Calculated properties

Task: estimate the r2SCAN molecular dynamics result for the recoil ejection of F from the surface of HF/Si(100) at a coverage of 1.7 HF per nm² (starting from the clean p(2×2) buckled-dimer surface) (one trajectory with 6.825 eV imparted along the outward normal to the topmost atom, F, held to the surface by 1 F-Si bond, 1.18 nm² surface cell at 0 K).
Answer: potential energy change ΔV at 6.76 fs along the trajectory 1.56 eV, potential energy change ΔV at 14.83 fs along the trajectory 3.21 eV, potential energy change ΔV at 23.83 fs along the trajectory 4.30 eV, potential energy change ΔV at 35.83 fs along the trajectory 5.12 eV and potential energy change ΔV at 49.33 fs along the trajectory 5.53 eV